| formula | symmetry | system | theory | remark | ¹⁷⁷Hf principal hyperfine coupling constant (smallest in magnitude) [MHz] | ¹⁷⁷Hf HFC principal value A$_{ii}$ (second largest in magnitude) [MHz] | hafnium-177 hyperfine interaction tensor eigenvalue farthest from zero [MHz] |
|---|---|---|---|---|---|---|---|
| baddeleyite-type hafnia | - | Sn-Lu pair (Sn$_{Hf}$–Lu$_{Hf}$), charge 0, spin 1/2, about C1 symmetry, nucleus: Hf with 7 O at 2.00 to 2.32 Å, 2.15 Å from the atom with the most spin | HSE06 | the isotropic part lacks core polarization | -22.9 | -25.4 | -27.0 |
| ordered Hf$_{0.5}$Zr$_{0.5}$O$_{2}$ | Pc, No. 7 | Si-La pair (Si$_{Hf}$–La$_{Zr}$), polar orthorhombic phase, Hf and Zr in alternate (001) planes, charge 0, spin 1/2, about C1 symmetry, nucleus: Hf with 7 O at 1.99 to 2.25 Å, 1.99 Å from the atom with the most spin | HSE06 | a lower, rearranged state exists; the isotropic part lacks core polarization | -22.0 | -23.4 | -24.8 |
| hafnon (hafnium orthosilicate) | - | Y-Ti pair (Y$_{Hf}$–Ti$_{Hf}$), charge 0, spin 1/2, about C1 symmetry, nucleus: Hf with 8 O at 2.08 to 2.69 Å, 4.74 Å from the atom with the most spin | HSE06 | the isotropic part lacks core polarization | -5.47 | -7.31 | -7.71 |